DFT results

decomposition of surface-bound MoO$_{2}$F to surface-bound MoO$_{2}$ and fluorine adatom on Mo(321) | rev-vdW-DF2 | Mo–F distance in the transition state, breaking bond 2.58 angstrom | imaginary frequency of the transition state (magnitude, rigid slab) 152 1/cm | net Bader charge on the adsorbate in the activated complex -2.13 e | zero-point energy contribution to the forward activation barrier -0.02 eV
the reaction MoF6* + H* → MoF5* + HF* on Mo/N-terminated β-Mo2N(001) | rev-vdW-DF2 (remark: the saddle has no imaginary mode on a rigid slab; a lower path, on which other bonds change too, may exist) | Mo–F distance in the transition state, breaking bond 1.97 angstrom | r(F···H) of the newly forming bond in the transition structure 1.58 angstrom | net Bader charge on the adsorbate in the activated complex -1.24 e | zero-point energy contribution to the forward activation barrier 0.18 eV
elementary step MoF* + H* → Mo* + HF* on Mo$_{5}$Si$_{3}$(110) with Si termination | rev-vdW-DF2 (remark: the saddle is only one stage's, and another may be higher; DFT didn't follow the whole path; the saddle is mainly another motion than the bond's breaking) | Mo–F distance in the transition state, breaking bond 5.33 angstrom | r(F···H) of the newly forming bond in the transition structure 0.94 angstrom | imaginary frequency of the transition state (magnitude, rigid slab) 147 1/cm | net Bader charge on the adsorbate in the activated complex -0.02 e | zero-point energy contribution to the forward activation barrier 0.02 eV
surface step MoF$_{5}$* + Si* ⟶ MoF$_{4}$* + SiF* on tetragonal MoSi$_{2}$(112) terminated by Si | rev-vdW-DF2 (remark: further bonds break past the saddle) | Mo–F distance in the transition state, breaking bond 2.06 angstrom | r(F···Si) of the newly forming bond in the transition structure 2.10 angstrom | imaginary frequency of the transition state (magnitude, rigid slab) 106 1/cm | net Bader charge on the adsorbate in the activated complex -1.49 e | zero-point energy contribution to the forward activation barrier -0.03 eV